DFT results

At the DFT-PBEsol level, BaSr₂S₃ (#12) shows a ΔE relative to the Immm configuration of -3.675 meV/atom.